1. reaction C3H6(g) + e⁻ → CH3CHCH⁺(g, rearranged) + H⁻(g) + e⁻, parent molecule: propene: B2GP-PLYP-D3(BJ)//ωB97X-D3(BJ) (remark: not checked against measurements) reaction threshold energy from thermochemistry at 0 K 11.46 eV
2. gas-phase electron-impact dissociative ionization SiH(NCO) + e⁻ → NCO⁺ + SiH + 2e⁻: r²SCAN-D4//ωB97X-D3(BJ) (remark: not checked against measurements) reaction threshold energy from thermochemistry at 0 K 16.34 eV
3. the gas-phase dissociative ionization e⁻ + AlH2Cl → AlHCl + H⁺ + 2 e⁻: B2GP-PLYP-D3(BJ)//ωB97X-D3(BJ) (remark: not checked against measurements) reaction threshold energy from thermochemistry at 0 K 17.05 eV
4. gas-phase ion-pair formation e⁻ + PH2(OSiMe3) → PH(OSiMe3)⁺ + H⁻ + e⁻: ωB97M-V//ωB97X-D3(BJ) (remark: not checked against measurements) reaction threshold energy from thermochemistry at 0 K 9.83 eV
5. gas-phase ion-pair formation e⁻ + HfCl3(OEt) → HfCl2(OEt)⁺ + Cl⁻ + e⁻: ωB97M-V//ωB97X-D3(BJ) (remark: not checked against measurements) reaction threshold energy from thermochemistry at 0 K 8.76 eV
6. gas-phase dissociative ionization e⁻ + Co(EtCp)H → CoH⁺ + EtCp + 2 e⁻: B2GP-PLYP-D3(BJ)//ωB97X-D3(BJ) (remark: not checked against measurements) reaction threshold energy from thermochemistry at 0 K 11.19 eV
7. gas-phase dissociative ionization e⁻ + PCl2(OtBu) → PCl2 + OtBu⁺ (rearranged) + 2 e⁻: B2GP-PLYP-D3(BJ)//ωB97X-D3(BJ) (remark: not checked against measurements) reaction threshold energy from thermochemistry at 0 K 9.53 eV
8. dissociative (e,2e) reaction of gas-phase SiCl2I leading to neutral SiCl2 and the I⁺ ion: PBE0-D3(BJ)//ωB97X-D3(BJ) (remark: not checked against measurements) reaction threshold energy from thermochemistry at 0 K 11.98 eV